Simulation summary

At the hybrid DFT (HSE06) level, Cu2MgZnP4O14 [#5] shows an average volume per atom of 11 Å3/atom.
At the DFT (PBEsol) level, Nb2Co3Zn2 [#166] shows an average volume per atom of 14 Å3/atom.
At the HISS level, ScTiCo4Ga6 [#38] shows an average volume per atom of 14 Å3/atom.
At the PET-OMAD-S (machine-learned potential) level, TiAuAl [#216] shows an average volume per atom of 18 Å3/atom.
At the DFT (PBEsol) level, YMoO3 [#62] (remark: not the ground state; doubtful) shows an average volume per atom of 12 Å3/atom.
At the DFT (PBEsol) level, Ba2CaB2S6 [#12] shows an average volume per atom of 23 Å3/atom.
At the DFT (PBEsol) level, Ir3RuO8 [Immm] shows an average volume per atom of 10 Å3/atom.
According to DFT (PBEsol), Cs4BeP2 [#166] has an average volume per atom of 39 Å3/atom.
At the DFT (r2SCAN) level, NbCu2Ga [#123] shows an average volume per atom of 14 Å3/atom.
According to DFT (PBEsol), Si4AsN3O2 [#1] has an average volume per atom of 13 Å3/atom.
According to DFT (r2SCAN), Ga5P4As [#119] has an average volume per atom of 21 Å3/atom.
According to DFT (PBEsol), V7Pd [#229] has an average volume per atom of 13 Å3/atom.